First-principles data

We ran DFT-HSE06 on the (010) surface of CsK2Cl3 in Immm (13.1 Å film) and found that its surface energy is 0.09 J/m2.
We ran r²SCAN+SOC on the (010) facet of AsCrPd in #62 (film 3.8 angstroms in thickness) and found that its surface energy is 1.12 J/m2.
We ran MACE-MPA-0 (machine-learned potential) on the (11-20) surface of Cd2ZnSe3 in P3m1 (6.3 Å film) and found that its surface energy is 0.27 J/m2.
When the (100) facet of AgAl$_2$Zr$_2$ in #127 (film 16.6 angstroms in thickness) is calculated with DFT-PBEsol, the surface energy is 1.97 J/m2.
When the (10$\bar{1}$0) facet of Cu$_2$GaMg$_3$Y$_3$ in #189 (film 12.9 angstroms in thickness) is calculated with PET-OMat-S (machine-learned potential), the surface energy is 1.04 J/m2.
When the (101) facet of BaCaPb in #129 (film 17.8 angstroms in thickness) is calculated with SevenNet-0 (machine-learned potential), the surface energy is 0.51 J/m2.
When the (100) facet of NiRh in #141 (film 3.6 angstroms in thickness) is calculated with DFT-PBEsol, the surface energy is 2.68 J/m2.
We ran DFT-HSE06 on the (11$\bar{2}$0) facet of GaHf$_4$N$_2$Sn in #187 (film 4.8 angstroms in thickness) (remark: doubtful: it includes the strain energy of another functional's geometry) and found that its surface energy is 1.76 J/m2.